At the DFT (PBEsol) level, the (100) surface of orthorhombic GaTiSb (Fdd2) (t_film = 3.9 Å) shows a surface energy of 1.25 J/m². At the MACE-MPA-0 (machine-learned potential) level, the (11-20) surface of trigonal ZnHgSSe (P3m1) (t_film = 4.0 Å) shows a surface energy of 0.12 J/m². At the rev-vdW-DF2 level, the (110) surface of orthorhombic TiZrGe2Si2 (F222) (t_film = 11.0 Å) (remark: doubtful: it includes the strain energy of another functional's geometry) shows a surface energy of 1.95 J/m². According to PET-MAD-S 1.6 (machine-learned potential), the (11-20) surface of CuInSe2 (P3m1) (6.1 Å film) has a surface energy of 0.36 J/m². At the DFT (PBEsol) level, the (001) surface of rock-salt MgS (Fm-3m) (10.4 Å film) shows a surface energy of 0.49 J/m². According to PET-OMat-S (machine-learned potential), the (10-10) surface of rhombohedral CuAl (R-3m) (t_film = 5.6 Å) has a surface energy of 1.11 J/m². At the DFT (PBEsol) level, the (100) surface of MoAs2 (I4/mmm) (5.0 Å film) shows a surface energy of 1.13 J/m². In the lab, SiO2 (amorphous) shows a mean surface energy of 0.26 J/m² (siloxane (Si-O-Si) surface). According to PBE+D3, the (001) surface of low cristobalite (silicon(IV) oxide) (t_film = 7.0 Å) (remark: doubtful: it includes the strain energy of another functional's geometry) has a surface energy of 1.95 J/m². In experiments on ZnSe (F-43m), the surface energy is 0.6 J/m² ((110) face, fracture energy, fracture experiments). At the WC level, the (10-10) surface of wurtzite zinc monoselenide (P63mc) (t_film = 10.3 Å) (remark: doubtful: it includes the strain energy of another functional's geometry) shows a surface energy of 0.43 J/m². At the MACE-MPA-0 (machine-learned potential) level, the (100) surface of Ru3RhCo2Al6 (P2/m) (18.6 Å film) shows a surface energy of 2.36 J/m². At the PET-OMat-S (machine-learned potential) level, the (100) surface of tetragonal FeNi3 (I4/mmm) (t_film = 5.3 Å) shows a surface energy of 2.47 J/m². At the MACE-MPA-0 (machine-learned potential) level, the (010) surface of TaNbO5 (P21/m) (9.6 Å film) shows a surface energy of 0.70 J/m². According to DFT-LDA, the (111) surface of L12 scandium trialuminide (t_film = 7.1 Å) (remark: doubtful: it includes the strain energy of another functional's geometry) has a surface energy of 1.48 J/m². According to DFT (PBE), the (100) surface of monoclinic NiRuGe2 (P21) (t_film = 14.3 Å) has a surface energy of 1.40 J/m². According to r2SCAN meta-GGA, the (100) surface of tetragonal Ga2InSb3 (I-4m2) (t_film = 8.8 Å) has a surface energy of 0.50 J/m². According to DFT-LDA, the (110) surface of MgIn (P4/mmm) (9.3 Å film) has a surface energy of 0.67 J/m². At the CHGNet 0.3.0 (machine-learned potential) level, the (10-11) surface of CoAl (R-3m) (4.7 Å film) shows a surface energy of 1.07 J/m². At the DFT (PBE) level, the (100) surface of orthorhombic SnCuAg2 (Pmmn) (t_film = 4.7 Å) shows a surface energy of 0.63 J/m². At the r2SCAN meta-GGA level, the (110) surface of NbRu2Al (Fm-3m) (4.4 Å film) (remark: doubtful: it includes the strain energy of another functional's geometry) shows a surface energy of 2.62 J/m². According to r2SCAN meta-GGA, the (001) surface of K2NiF4-type AgCs2F4 (I4/mmm) (t_film = 7.4 Å) (remark: doubtful: it includes the strain energy of another functional's geometry) has a surface energy of 0.12 J/m². At the PBE+D4 level, the (010) surface of monoclinic Al2Ga3P5 (Cm) (t_film = 3.8 Å) (remark: doubtful: it includes the strain energy of another functional's geometry) shows a surface energy of 0.95 J/m². At the Tersoff (force field) level, the (11-20) surface of zinc monoxide (t_film = 8.2 Å) shows a surface energy of 0.64 J/m². At the DFT (PBE) level, the (001) surface of monoclinic Co2GeSi (P21) (t_film = 4.5 Å) shows a surface energy of 1.76 J/m². According to DFT (PBE), the (001) surface of C54-titanium disilicide (t_film = 4.2 Å) (remark: doubtful: it includes the strain energy of another functional's geometry) has a surface energy of 1.86 J/m². According to DFT (PBEsol), the (11-20) surface of rhombohedral GdKO2 (R-3m) (t_film = 7.0 Å) has a surface energy of 1.02 J/m². At the DFT (PBE) level, the (010) surface of TaVO5 (P21/m) (7.5 Å film) shows a surface energy of 0.49 J/m². According to MACE-MPA-0+D3(BJ) (machine-learned potential), the (010) surface of SnGe2N4 (P21/m) (6.4 Å film) has a surface energy of 1.69 J/m². At the DFT-LDA level, the (010) surface of β-gallium sesquiselenide (t_film = 12.0 Å) (remark: doubtful: it includes the strain energy of another functional's geometry) shows a surface energy of 0.47 J/m². According to AM05, the (111) surface of fluorite-type CoSi2 (Fm-3m) (18.4 Å film) (remark: doubtful: it includes the strain energy of another functional's geometry) has a surface energy of 1.80 J/m². At the MACE-MPA-0 (machine-learned potential) level, the (10-10) surface of hexagonal SnAuY (P63mc) (t_film = 4.1 Å) shows a surface energy of 1.06 J/m². At the r2SCAN meta-GGA level, the (11-20) surface of rosiaite-type calcium metaantimonate (t_film = 10.5 Å) (remark: doubtful: it includes the strain energy of another functional's geometry) shows a surface energy of 1.52 J/m². At the MACE-MPA-0 (machine-learned potential) level, the (110) surface of tetragonal Al4Ni (I4/m) (t_film = 17.3 Å) shows a surface energy of 0.49 J/m².